- LaCu3FeTc3O12 [R-3, No. 148]: r²SCAN+U volume 10.7 Å^3/atom
- RhVS3 [P2_1/m, No. 11]: r²SCAN+rVV10 decomposition energy (negative if stable) 22 meV/atom